Simulation summary

1. orthorhombic CdZr6N4 (cadmium zirconium nitride) (Cmcm): DFT (PBEsol) shear modulus 97 GPa, elastic modulus 250 GPa
2. tetragonal Mg-Pt compound MgPt (P4/mmm): r2SCAN meta-GGA shear modulus 67 GPa, elastic modulus 172 GPa